Simulation summary

We ran hybrid DFT (HSE06) on TiGe2O6 (C2/c, monoclinic) and found that its calculated least direct gap is 5.20 eV.
When Al5In4Be4LiSi6N20 (Pc, monoclinic) is calculated with DFT (r2SCAN), the calculated least direct gap is 3.76 eV.
When FrRbKAs (F-43m) is calculated with hybrid DFT (HSE06), the calculated least direct gap is 1.08 eV.
When In2SbSe5 (C2/m, monoclinic) is calculated with DFT (r2SCAN), the calculated least direct gap is 0.72 eV.